Relaxed structures from a DFT study of Rh(EtCp)(cod) adsorbed on Rh(211) precovered with 7.9 O per nm²

They can include metastable forms and reference structures, such as a clean host or a free molecule. Learned potentials proposed many of the starting structures, and made any amorphous part.

A slab (C15H21O14Rh121), relaxed in rev-vdW-DF2 with the first 60 atoms held:
171
Lattice="13.4753 0 0 -2.6951 13.2031 0 0 0 30" pbc="T T F"
Rh 6.738 0 6
Rh -0.27 1.32 6
Rh 6.199 2.641 6
Rh -0.808 3.961 6
Rh 5.66 5.281 6
Rh -1.347 6.601 6
Rh 5.121 7.922 6
Rh -1.887 9.242 6
Rh 4.582 10.562 6
Rh -2.426 11.883 6
Rh 2.156 0.44 6.778
Rh 8.624 1.76 6.778
Rh 1.617 3.081 6.778
Rh 8.085 4.401 6.778
Rh 1.078 5.721 6.778
Rh 7.546 7.042 6.778
Rh 0.539 8.362 6.778
Rh 7.007 9.682 6.778
Rh 0 11.002 6.778
Rh 6.468 12.323 6.778
Rh 11.05 0.88 7.556
Rh 4.043 2.2 7.556
Rh 10.511 3.521 7.556
Rh 3.504 4.841 7.556
Rh 9.972 6.161 7.556
Rh 2.965 7.482 7.556
Rh 9.433 8.802 7.556
Rh 2.426 10.122 7.556
Rh 8.894 11.443 7.556
Rh 1.887 12.763 7.556
Rh 0 0 8.334
Rh 6.468 1.32 8.334
Rh -0.539 2.641 8.334
Rh 5.929 3.961 8.334
Rh -1.078 5.281 8.334
Rh 5.39 6.601 8.334
Rh -1.617 7.922 8.334
Rh 4.851 9.242 8.334
Rh -2.156 10.562 8.334
Rh 4.312 11.883 8.334
Rh 8.894 0.44 9.112
Rh 1.887 1.76 9.112
Rh 8.355 3.081 9.112
Rh 1.347 4.401 9.112
Rh 7.816 5.721 9.112
Rh 0.808 7.042 9.112
Rh 7.277 8.362 9.112
Rh 0.27 9.682 9.112
Rh 6.738 11.002 9.112
Rh -0.269 12.323 9.112
Rh 4.312 0.88 9.89
Rh 10.78 2.2 9.89
Rh 3.773 3.521 9.89
Rh 10.241 4.841 9.89
Rh 3.234 6.161 9.89
Rh 9.702 7.482 9.89
Rh 2.695 8.802 9.89
Rh 9.163 10.122 9.89
Rh 2.156 11.443 9.89
Rh 8.624 12.763 9.89
Rh 13.203 1.318 10.616
Rh 12.65 3.963 10.621
Rh 5.658 5.28 10.624
Rh 5.122 7.933 10.583
Rh 6.183 2.646 10.7
Rh 12.107 6.614 10.657
Rh 11.578 9.255 10.671
Rh 4.571 10.559 10.672
Rh 11.031 11.885 10.704
Rh 4.023 13.201 10.73
Rh 2.121 0.451 11.42
Rh 8.595 1.743 11.443
Rh 1.624 3.083 11.383
Rh 8.066 4.385 11.432
Rh 1.043 5.729 11.403
Rh 7.556 7.037 11.406
Rh 0.52 8.36 11.42
Rh 6.99 9.677 11.447
Rh -0.032 10.997 11.406
Rh 6.433 12.31 11.461
Rh 11.041 0.886 12.148
Rh 4.032 2.217 12.173
Rh 10.535 3.529 12.185
Rh 3.504 4.854 12.172
Rh 10.003 6.141 12.177
Rh 2.923 7.465 12.167
Rh 9.453 8.765 12.174
Rh 2.362 10.107 12.177
Rh 8.898 11.43 12.16
Rh 1.841 12.768 12.168
Rh 5.413 6.616 12.829
Rh -0.5 2.714 12.901
Rh 4.82 9.18 12.929
Rh 5.963 4.087 13.024
Rh -1.053 5.284 13.043
Rh 13.452 0.087 13.075
Rh 11.85 7.903 13.059
Rh 4.264 11.732 13.092
Rh 6.342 1.443 13.189
Rh 11.265 10.585 13.204
Rh -0.318 12.315 13.646
Rh 1.872 1.814 13.737
Rh 1.343 4.413 13.657
Rh 8.397 3.162 13.762
Rh 7.955 5.671 13.788
Rh 0.752 7.024 13.781
Rh 0.116 9.622 13.803
Rh 7.215 8.256 13.897
Rh 6.689 10.956 13.854
Rh 8.896 0.474 13.95
O 7.051 0.026 14.356
Rh 9.068 10.068 14.45
Rh 11.023 2.134 14.514
Rh 10.401 4.743 14.543
O 5.099 7.765 14.481
Rh 8.639 12.682 14.521
Rh 9.79 7.497 14.551
Rh 2.698 8.922 14.561
Rh 1.97 11.384 14.617
Rh 4.127 0.706 14.816
O 12.614 0.895 14.799
O 5.188 4.797 14.801
Rh 3.713 6.222 14.756
Rh 3.961 3.254 14.869
O 3.7 10.594 14.858
O 5.558 2.024 15.008
O 9.13 2.04 15.195
O 2.597 4.646 15.162
O 7.966 6.955 15.263
O 2.067 7.253 15.26
O 7.266 9.695 15.271
O 6.872 12.345 15.28
C -1.968 10.732 15.445
Rh 12.067 6.577 15.491
O 0.511 12.332 15.467
O 2.635 1.921 15.55
H -1.703 11.777 15.626
C -0.937 9.69 15.669
H -0.422 3.136 15.907
H 0.81 5.093 15.912
C 10.246 10.293 16.086
H -0.038 10.016 16.218
C -1.649 8.521 16.3
C 10.374 8.839 16.283
C -0.072 5.11 16.544
H 9.398 4.08 16.683
C 10.433 4.471 16.654
C -0.586 3.726 16.825
H 9.588 6.383 16.811
H 9.528 12.177 16.848
C 10.539 5.883 17.02
H 9.715 8.404 17.04
H 11.144 2.481 17.091
H 0.62 6.995 17.223
C 9.646 11.134 17.199
C 11.435 3.53 17.28
C -0.172 6.248 17.342
H -1.275 8.349 17.319
H 8.637 10.764 17.439
H 0.098 3.275 17.572
H -1.928 11.502 18.223
H 11.358 3.652 18.379
C 11.019 6.307 18.409
C 10.539 11.125 18.45
C -0.942 6.237 18.642
H 10.682 7.34 18.576
H 10.637 10.109 18.862
H -0.671 5.316 19.188
H 10.474 5.697 19.154
H 10.105 11.764 19.233
H -0.621 7.073 19.282
